When Bi_6 cluster supported on a MoTe2 monolayer (not reacted with the substrate) is calculated with r²SCAN+rVV10 (remark: this method missed its lab check; the flat form isn't level), the total energy difference, heaped or upright configuration minus flat-lying configuration is -1.71 eV.
We ran rev-vdW-DF2 on Sb_2/4H-SiC(0001) with each topmost Si atom capped by one H (not reacted with the substrate) (remark: the same calculation in r2SCAN+rVV10 missed its lab check) and found that its total energy difference, heaped or upright configuration minus flat-lying configuration is 0.03 eV.
When a 4-atom Zn cluster on bare Ge(100), with buckled dimers (p(2×2)) (unreacted with the surface) is calculated with rev-vdW-DF2 (remark: the same calculation in r2SCAN+rVV10 missed its lab check; may include a change of the surface itself), the total energy difference, heaped or upright configuration minus flat-lying configuration is 0.58 eV.
We ran DFT-PBEsol on Au_5 cluster supported on a MoSe2 monolayer (not reacted with the substrate) (remark: the same calculation in r2SCAN+rVV10 missed its lab check; the program warned about an electronic state; the flat form isn't level) and found that its total energy difference, heaped or upright configuration minus flat-lying configuration is -0.12 eV.
We ran r²SCAN+rVV10 on a 5-atom Co cluster on the bare α-MoO3(010) surface (not reacted with the substrate) (remark: this method missed its lab check; an atom lies within the surface; may include a change of the surface itself; the flat form isn't level) and found that its total energy difference, heaped or upright configuration minus flat-lying configuration is 0.43 eV.
When cluster of 2 Sb atoms on Rh(111) (not reacted with the substrate) is calculated with DFT-PBEsol (remark: the same calculation in r2SCAN+rVV10 missed its lab check), the total energy difference, heaped or upright configuration minus flat-lying configuration is 3.85 eV.
When Zn6 cluster adsorbed on clean RuAl(110) (not reacted with the substrate) is calculated with RPBE (remark: the same calculation in r2SCAN+rVV10 missed its lab check; a larger cell may hold a lower, longer shape), the total energy difference, heaped or upright configuration minus flat-lying configuration is 1.56 eV.
We ran HSE06+D3(BJ)//r²SCAN+rVV10 on Pd_4/β-Si3N4(10-10), NH2 density 4.5 nm⁻², NH density 4.5 nm⁻² (not reacted with the substrate) (remark: the same calculation in r2SCAN+rVV10 missed its lab check; the flat form isn't level) and found that its total energy difference, heaped or upright configuration minus flat-lying configuration is -0.25 eV.